First-principles data

ωB97M-V//ωB97X-D3(BJ) predicts that F loss from BF2(NH3)⁺ to give BF(NH3)⁺ in the gas phase (remark: not checked against measurements; a structure keeps a stray imaginary mode) has a dissociation energy D_0 of 7.40 eV.